Simulation summary

SrNi<sub>2</sub>F<sub>6</sub>(11-20) surface (P-31m), slab thickness = 10.4 Å; HSE; γ<sub>surf</sub>: 0.63 J/m²
Bi<sub>4</sub>Si<sub>3</sub>O<sub>12</sub> (I-43d), Ir<sub>Si</sub> defect, substitution level 1/6; r²SCAN; cell spin magnetic moment: 3 Bohr magnetons; largest atomic spin magnetic moment: 1.761 Bohr magnetons
La<sub>3</sub>SeO<sub>3</sub> (R-3), neutral Vac<sub>Se</sub> defect, 28 atoms per supercell; WC; cell spin magnetic moment: 0.015 Bohr magnetons; largest atomic spin magnetic moment: 0.003 Bohr magnetons
Mn<sub>4</sub>Co<sub>8</sub>Al<sub>2</sub>SnSi (C2/m); r²SCAN (remark: doubtful: it includes the strain energy of another functional's geometry); formation energy from the elements: -0.36 eV atom⁻¹
ordered PdSe<sub>0.5</sub>S<sub>1.5</sub> (P2<sub>1</sub>), Bi<sub>Se</sub> defect, substitution level 1/4; DFT-LDA (remark: doubtful: it includes the strain energy of another functional's geometry); substitutional energy: 0.04 eV
Cs<sub>2</sub>SnCl<sub>2</sub>At<sub>2</sub> (I4/mmm), Bi<sub>Sn</sub> defect, substitution level 1/5; r2SCAN+D3(BJ); calculated width of the largest electronic gap close to E<sub>F</sub>: 1.455 eV; calculated energy gap between occupied and unoccupied states: 0.000 eV
TiV<sub>2</sub>N (P4/nmm); r2SCAN-L (remark: doubtful: it includes the strain energy of another functional's geometry); formation energy from the elements: -0.96 eV atom⁻¹
Ba<sub>2</sub>Zn<sub>7</sub>Al (P-4m2), Au<sub>Zn</sub> defect (site 4 of 5), 7.14% Au substitution; r²SCAN; a: 4.463 Å; lattice parameter c: 11.11 Å; mean dopant–neighbour distance over the 5 closest atoms: 2.703 Å; change in average atomic volume: 0.166 %